Simulation summary

DFT (r2SCAN) predicts that CaPb2Hf3O9 (Cmmm) (P = 4.5 GPa) has a mean atomic volume of 13.5 A^3/atom.
DFT (PBEsol) gives Rb2CuAuCl2Br4 (I4/mmm) (P = 1 GPa) a mean atomic volume of 27.7 A^3/atom.